DFT results

formula, space group, case, theory, remark, lowest principal value of the saddle's elastic dipole less the ground state's orientation average (positive if it expands the crystal) [eV], middle principal value of the saddle's elastic dipole less the ground state's orientation average (positive if it expands the crystal) [eV], highest principal value of the saddle's elastic dipole less the ground state's orientation average (positive if it expands the crystal) [eV]
zinc-blende InP, -, "Gaᵢ diffusion, path: the lowest for long-range travel, charge +1", HSE06 hybrid DFT, the same calculation in r2SCAN missed its lab check, -5.9, 4.6, 4.6
zircon-type HfSiO₄, -, "Moᵢ diffusion, path: the lowest for long-range travel along one line, charge +2", DFT (PBEsol), the supercell may bias an open shell's anisotropy; not checked against measurements, -4.0, 3.2, 8.4
cubic Y2O3, Ia-3, "Zn migration by the interstitial mechanism, path: the lowest for long-range travel, charge +2", r2SCAN meta-GGA, not checked against measurements, -9.9, -0.5, 1.3
wurtzite BeO, "P6₃mc, #186", "Sᵢ diffusion, path: the lowest for long-range travel along one line, charge +2", r2SCAN meta-GGA, a rival form or path lies close; not checked against measurements, -5.3, 3.0, 9.4
rock-salt MgO, -, "Ptᵢ diffusion, path: the lowest for long-range travel, charge 0", r2SCAN meta-GGA, not checked against measurements, -5.0, 0.4, 5.9
WC-type TaN, -, "diffusion of tantalum-site nickel via tantalum vacancies, path: the lowest for long-range travel within one plane", r2SCAN meta-GGA, a rival form or path lies close; not checked against measurements, -9.0, 1.8, 14.7
C-type Sc₂O₃, -, "diffusion of scandium-site yttrium via scandium vacancies, path: the lowest for long-range travel along one line, charge -3", DFT (PBEsol), a rival form or path lies close; not checked against measurements, -9.8, 0.5, 11.1
cubic BAs, -, "Alᵢ diffusion, path: the lowest for long-range travel, charge +3", r2SCAN meta-GGA, not checked against measurements, -1.9, 6.8, 6.8
fluorite CaF₂, -, "diffusion of calcium-site nickel via calcium vacancies, path: the lowest for long-range travel, charge -2", DFT (PBEsol), a rival form or path lies close; the supercell may bias an open shell's anisotropy; not checked against measurements, -2.0, 7.1, 13.5
sinoite (Si₂N₂O), -, "Sbᵢ diffusion, path: the lowest for long-range travel along one line, charge -1", DD-r2SCAN, a rival form or path lies close; not checked against measurements, -2.6, 4.5, 19.6
rhombohedral LaAlO₃, "R3̄c, #167", "Sbᵢ diffusion, path: the lowest for long-range travel, charge +3", HSE06 hybrid DFT, "rough, as the host's stress is far from linear; a rival form or path lies close; an unconfirmed saddle; not checked against measurements", 2.2, 7.1, 13.9
theta-Al₂O₃, -, "Coᵢ diffusion, path: the lowest for long-range travel along one line, charge 0", HSE06 hybrid DFT, a rival form or path lies close; the supercell may bias an open shell's anisotropy; not checked against measurements, -3.1, -1.5, 5.9
anatase TiO2, I41/amd, "Ni migration by the interstitial mechanism, path: the lowest for long-range travel, charge +2", HSE06 hybrid DFT, a rival form or path lies close; the supercell may bias an open shell's anisotropy; not checked against measurements, -6.2, 2.7, 5.8
hexagonal La₂O₃, -, "Pdᵢ diffusion, path: the lowest for long-range travel within one plane, charge 0", r2SCAN meta-GGA, a rival form or path lies close; not checked against measurements, -4.3, -4.0, -0.9
rutile SnO₂, "P4₂/mnm, #136", "Nᵢ diffusion, path: the lowest for long-range travel along one line, charge +3", r2SCAN meta-GGA, not checked against measurements, -10.4, -4.5, 3.9
wurtzite ZnO, P63mc, "Ni migration by the interstitial mechanism, path: the lowest for long-range travel within one plane, charge +2", r2SCAN meta-GGA, a rival form or path lies close; the supercell may bias an open shell's anisotropy; not checked against measurements, 3.9, 6.0, 7.1
3C-SiC, F-43m, "Ta migration by the interstitial mechanism, path: the lowest for long-range travel, charge +4", HSE06 hybrid DFT, not checked against measurements, -5.1, 3.1, 7.5
quartz-type GeO₂, -, "Clᵢ diffusion, path: the lowest for long-range travel along one line, charge +1", HSE06 hybrid DFT, not checked against measurements, -1.4, 3.5, 5.4
diamond (C), -, "diffusion of carbon-site antimony via carbon vacancies, path: the lowest for long-range travel, charge -1", HSE06 hybrid DFT, depends on the cell's size; the same calculation in r2SCAN missed its lab check, -29.3, 29.5, 50.3
Ag, Fm-3m, "Nb migration by the vacancy mechanism, path: the lowest for long-range travel, on Ag's site, paired with a vacancy of Ag", DFT (PBEsol), a rival form or path lies close; this method missed its lab check, -2.4, 0.0, 6.3
zinc-blende GaAs, F-43m, "Ca migration by the interstitial mechanism, path: the lowest for long-range travel, charge +2", r2SCAN meta-GGA, this method missed its lab check, -6.1, 8.0, 8.0